First-principles data

tetragonal Fe5SiB2 [I4/mcm], (213) surface by r2SCAN → surface energy 2.39 J/m2
rhombohedral YKO2 [R-3m], (10-14) surface by r2SCAN → surface energy 0.68 J/m2
orthorhombic Zn3Cd2O5 [Pna21], (010) surface by r2SCAN → surface energy 1.06 J/m2
monoclinic Al5Ba3KSiO12Te [P2], (110) surface by r2SCAN (remark: perhaps lowered by a distortion) → surface energy 0.95 J/m2
B2 IrHf [Pm-3m], (110) surface by PBEsol → surface energy 1.59 J/m2
α-sodium disulphide, (10-11) surface by r2SCAN+rVV10 → surface energy 0.46 J/m2
Gd2RhAg [P4/mmm], (110) surface by r2SCAN → surface energy 1.01 J/m2
monoclinic ZnK4Se3 [P21/m], (110) surface by r2SCAN+rVV10 → surface energy 0.32 J/m2
rhombohedral MgCaTeSe [R3m], (11-26) surface by r2SCAN+rVV10 → surface energy 0.62 J/m2
monoclinic Nb2CuSr3O9 [C2/m], (001) surface by r2SCAN+U+rVV10 (remark: may be polar) → surface energy 1.48 J/m2
orthorhombic Co2FeB3 [Pnma], (130) surface by r2SCAN → surface energy 2.63 J/m2
tetragonal indium orthophosphate (InPO4) [I41/amd], (310) surface by r2SCAN → surface energy 0.80 J/m2
monoclinic SF8 [C2/m], (010) surface by r2SCAN+rVV10 → surface energy 0.09 J/m2
tetragonal Al12C5S8 [I-4], (110) surface by r2SCAN+rVV10 → surface energy 1.39 J/m2
trigonal sodium lutetium tetrafluoride (NaLuF4) [P3], (10-12) surface, another cut by r2SCAN → surface energy 0.81 J/m2
tetragonal Ta2LaNaO7 [P4122], (100) surface by r2SCAN → surface energy 1.28 J/m2